Calculated properties

r2SCAN+rVV10 gives (Ca, Hf)-codoped w-Al0.67Sc0.33N with Ca on 8.33% and Hf on 8.33% of cation sites (stress-free, Al24Sc16Hf4Ca4N48 SQS supercell, one configuration) a mean Born effective charge of Ca (perpendicular to c) of 2.15 e, a mean Born effective charge of Ca (along c) of 2.22 e, a mean Born effective charge of N (perpendicular to c) of -2.83 e and a mean Born effective charge of N (along c) of -3.03 e.
r2SCAN+rVV10 predicts that wurtzite Al0.75Sc0.25N with Ca on 8.33% of the cation sites and Zr on 8.33% of the cation sites (stress-free, one quasi-random Al28Sc12Zr4Ca4N48 cell) has a mean Born effective charge of Ca (perpendicular to c) of 2.17 e, a mean Born effective charge of Ca (along c) of 2.23 e, a mean Born effective charge of N (perpendicular to c) of -2.80 e and a mean Born effective charge of N (along c) of -2.99 e.